Calculated properties

Within SG4, C2 V2 W1 (space group No. 166) (remark: without LO-TO splitting) is found to have a highest optical phonon frequency at Γ of 656 cm⁻¹.
ordered PtS1.75Te0.25 (space group No. 160) was studied in GGA-PBEsol (remark: without LO-TO splitting), where its highest optical phonon frequency at Γ equals 345 cm⁻¹.